First-principles data

Q: What does PBEsol give for AgRh3Cu6 (Pm)?
A: The mean distance from Rh to its 12 nearest neighbours is 2.657 Å and the mean distance from Ag to its 12 nearest neighbours is 2.676 Å.

Task: estimate the r2SCAN result for Nb6Cu5Rh (C2/m).
Answer: mean distance from Rh to its 12 nearest neighbours 2.751 Å and mean distance from Cu to its 12 nearest neighbours 2.762 Å